Formula, Symmetry, Theory, Result
AcAmN2, R-3m, DFT (r2SCAN), spontaneous magnetization 0.96 T; spin polarization of the density of states at the Fermi level 90 %
EuZr(BO3)2, No. 148, DFT (r2SCAN), spontaneous magnetization 0.67 T
SrEuZnN2, I4mm, DFT (r2SCAN), spontaneous magnetization 0.91 T; spin polarization of the density of states at the Fermi level 94 %
MoNi4Ru, No. 12, DFT (r2SCAN), spontaneous magnetization 0.14 T; spin polarization of the density of states at the Fermi level 33 %
GdNiB5O10, P21/c, r2SCAN+U, spontaneous magnetization 0.38 T
PbAcCu2F8, No. 82, r2SCAN+U, spontaneous magnetization 0.062 T; spin polarization of the density of states at the Fermi level -100 %
Sc2FeCo5B2, No. 127, DFT (r2SCAN), spontaneous magnetization 0.52 T; spin polarization of the density of states at the Fermi level 28 %
Y3NiAu, C2/m, DFT (r2SCAN), spontaneous magnetization 0.033 T; spin polarization of the density of states at the Fermi level 10 %
NiCo2SiO4, Cm, r2SCAN+U, spontaneous magnetization 0.77 T
TiVF6, No. 225, r2SCAN+U, spontaneous magnetization 0.29 T
La4InSi, P21/m, DFT (r2SCAN), spontaneous magnetization 0.026 T; spin polarization of the density of states at the Fermi level 12 %
Sc3Ag2In4, C2/m, DFT (r2SCAN), spontaneous magnetization 0.083 T; spin polarization of the density of states at the Fermi level 16 %